DFT results

## monoclinic CmBO3 (space group P2_1/c)
r2SCAN+rVV10 results
ρ: 9.03 g/cm^3
E_coh: 6.96 eV/atom

## NaCoF3 (space group Pnma)
r2SCAN+U results
ρ: 3.94 g/cm^3
energy relative to competing phases: -10 meV/atom

## rhombohedral lithium hexahydroxoplatinate(IV) (space group R-3)
r2SCAN+rVV10 results
ρ: 4.61 g/cm^3
energy relative to competing phases: 14 meV/atom
E_coh: 3.95 eV/atom

## monoclinic UMnHg2O6 (space group C2)
r2SCAN+U results
ρ: 7.17 g/cm^3
energy relative to competing phases: 107 meV/atom

## SrCd2Ga2 (space group I4/mmm)
r²SCAN results
ρ: 6.42 g/cm^3
energy relative to competing phases: -17 meV/atom
E_coh: 2.33 eV/atom
DOS at the Fermi level: 0.32 per eV per atom

## tetragonal Bi2Sr2NaK (space group I-42d)
GGA-PBE results
ρ: 4.26 g/cm^3
energy relative to competing phases: 52 meV/atom
E_coh: 2.36 eV/atom

## tetragonal NiMg2N2 (space group I4/mmm)
GGA-PBE results
ρ: 3.90 g/cm^3
energy relative to competing phases: 120 meV/atom
E_coh: 4.03 eV/atom
DOS at the Fermi level: 0.29 per eV per atom

## orthorhombic InYF6 (space group Imma)
GGA-PBE results
ρ: 2.72 g/cm^3
energy relative to competing phases: 16 meV/atom
E_coh: 4.97 eV/atom

## cubic MoSI (space group F-43m)
r2SCAN+rVV10 results
ρ: 6.05 g/cm^3
energy relative to competing phases: -23 meV/atom
E_coh: 4.25 eV/atom

## InSiI5 (space group C2/c)
r2SCAN+rVV10 results
ρ: 4.07 g/cm^3
energy relative to competing phases: 63 meV/atom
E_coh: 2.54 eV/atom

## monoclinic InAgF4 (space group P2_1/c)
r²SCAN results
ρ: 5.64 g/cm^3
E_coh: 3.72 eV/atom

## hexagonal Mo2Na3Br9 (space group P-62m)
r2SCAN+rVV10 results
ρ: 4.19 g/cm^3
energy relative to competing phases: 63 meV/atom
E_coh: 3.20 eV/atom

## triclinic NiSr6I10 (space group P-1)
r²SCAN results
ρ: 3.95 g/cm^3
energy relative to competing phases: 153 meV/atom
E_coh: 3.23 eV/atom

## CeTa4B4 (space group Pmmn)
GGA-PBE results
ρ: 12.81 g/cm^3
energy relative to competing phases: 75 meV/atom
E_coh: 7.54 eV/atom
DOS at the Fermi level: 0.46 per eV per atom

## monoclinic TcV2TiO8 (space group C2/m)
r2SCAN+U results
ρ: 5.05 g/cm^3

## monoclinic sodium hexafluorocobaltate(III) (space group P2_1/c)
r2SCAN+U results
ρ: 3.31 g/cm^3
energy relative to competing phases: -31 meV/atom

## trigonal Dy4Ra3O9 (space group P3)
r²SCAN results
ρ: 8.68 g/cm^3
energy relative to competing phases: 10 meV/atom

## cubic Tl3Th (space group Pm-3m)
r²SCAN results
ρ: 12.66 g/cm^3
energy relative to competing phases: -62 meV/atom
DOS at the Fermi level: 0.62 per eV per atom
measured: density 13.11 g/cm³ (L12, 298 K, X-ray powder diffraction)

## orthorhombic Fe3Ba4O7 (space group Imm2)
r2SCAN+U results
ρ: 6.01 g/cm^3
energy relative to competing phases: 60 meV/atom

## hexagonal scandium monosulfide (space group P6_3/mmc)
GGA-PBE results
ρ: 3.58 g/cm^3
E_coh: 5.50 eV/atom
DOS at the Fermi level: 0.40 per eV per atom
measured: ScS (Fm-3m): density 3.66 g/cm³ (x-ray)

## orthorhombic SnInRbI6 (space group Imma)
r2SCAN+rVV10 results
ρ: 3.85 g/cm^3
energy relative to competing phases: 165 meV/atom
E_coh: 2.43 eV/atom

## LiBa2NpO6 (space group Fm-3m)
r²SCAN results
ρ: 6.96 g/cm^3
energy relative to competing phases: -18 meV/atom
E_coh: 5.65 eV/atom

## hexagonal SnPt2Sc (space group P6_3/mmc)
r²SCAN results
ρ: 12.33 g/cm^3
E_coh: 5.67 eV/atom
DOS at the Fermi level: 0.40 per eV per atom

## rhombohedral Al7InLa3Sr (space group R3m)
r²SCAN results
ρ: 4.82 g/cm^3
energy relative to competing phases: 40 meV/atom
E_coh: 3.91 eV/atom
DOS at the Fermi level: 0.66 per eV per atom

## orthorhombic B4CN4 (space group Fmm2)
GGA-PBE results
ρ: 1.73 g/cm^3
energy relative to competing phases: 111 meV/atom
E_coh: 7.00 eV/atom

## LiPdCrF6 (space group P-31c)
r2SCAN+U results
ρ: 4.52 g/cm^3
energy relative to competing phases: -13 meV/atom

## rhombohedral MnLi3H6 (space group R3)
r²SCAN results
ρ: 1.71 g/cm^3
energy relative to competing phases: 33 meV/atom
E_coh: 2.46 eV/atom

## orthorhombic AuLi5As2 (space group Pmma)
r2SCAN+rVV10 results
ρ: 4.89 g/cm^3
energy relative to competing phases: 16 meV/atom
E_coh: 2.95 eV/atom

## orthorhombic Fe2BaOSe2 (space group Pmmn)
r²SCAN results
ρ: 5.16 g/cm^3
energy relative to competing phases: 21 meV/atom
E_coh: 4.61 eV/atom

## cubic RuKP (space group P2_13)
r2SCAN+rVV10 results
ρ: 4.39 g/cm^3
E_coh: 3.85 eV/atom
DOS at the Fermi level: 0.577 per eV per atom

## tetragonal InOs2Th2 (space group P4/mbm)
r²SCAN results
ρ: 13.68 g/cm^3
E_coh: 6.38 eV/atom
DOS at the Fermi level: 0.70 per eV per atom

## trigonal La2O2Cl (space group P-3m1)
r2SCAN+rVV10 results
ρ: 5.58 g/cm^3
energy relative to competing phases: 72 meV/atom
E_coh: 6.42 eV/atom
DOS at the Fermi level: 0.10 per eV per atom